DFT results

Task: estimate the r2SCAN+rVV10 result for a parallel bilayer of Bi2Te3 sliding from AbCaB CaBcA to AbCaB AbCaB stacking (site letters run upward through the stack, cations lowercase and anions uppercase) (remark: not checked against measurements).
Answer: interlayer binding energy (in AbCaB CaBcA stacking) 18.91 meV/Å², sliding barrier (out of AbCaB CaBcA stacking) 41.30 meV per unit cell, sliding barrier per area (out of AbCaB CaBcA stacking) 2.497 meV/Å², sliding barrier (out of AbCaB AbCaB stacking) 16.90 meV per unit cell and peak interlayer shear stress (out of AbCaB CaBcA stacking) 475 MPa